Calculated properties

Zn4InHg3Al4 [I4mm] by r²SCAN -> alloy formation enthalpy from the P4/nmm parent compounds ZnInAl and ZnHgAl 3.161 meV per atom